At the DFT (r2SCAN) level, CaOSe (P-43m) (element: Se) shows an average Se 3d5/2 screening shift of 0.98 eV.